Calculated properties

DFT (PBEsol) run on Al substituting for Ti at the Σ3 (112)[1-10] symmetric tilt grain boundary in rock-salt TiN, one impurity atom per 0.88 nm² (remark: not checked against measurements) finished: minimum segregation energy over all sites, relative to a substitutional site in bulk TiN (negative if bound) = -0.12 eV